Computed values

With DFT-r2SCAN, we obtain for Ta at the Σ7 (321) symmetric tilt boundary with a [$\bar{1}$11] tilt axis in bcc molybdenum (replacing Mo, 2.69 solute atoms per nm²) a shortest Ta-Mo distance of 2.72 Å, a Bader charge of the Ta solute of 0.68 e and an expansion normal to the boundary, relative to the clean one of -0.01 Å.

Calculations on the etch step *WCl3 + *Cl → WCl4(g) (the W is an adatom, and takes Cl from the terrace) on W(110) with its terrace covered by 5.3 Cl per nm² (periodic surface cell, 1.13 nm² in area) with RPBE//r2SCAN+rVV10 (remark: not checked against measurements) yield a reaction energy (to the adsorbed products, before desorption) of 0.53 eV.

With r2SCAN+rVV10, we obtain for interstitial H inside the layer of free-standing monolayer InSe (remark: not checked against measurements) a formation energy when neutral (from H2 gas) of 1.51 eV.

With r2SCAN+rVV10, we obtain for the reaction O-H* + Hf(NMe2)4 → O-Hf(NMe2)3* + HNMe2 (first ligand exchange) on hydroxylated monoclinic ZrO2(-111), with 4.5 bridging OH per nm² (1.33 nm² cell) a zero-point correction to the activation barrier (from the adsorbed state) of -0.13 eV, a zero-point correction to the transition-state energy (relative to the separated reactants) of -0.05 eV, a zero-point correction to the adsorption energy before reaction of 0.08 eV and a zero-point correction to the reaction energy (from the separated reactants to the separated products) of 0.02 eV.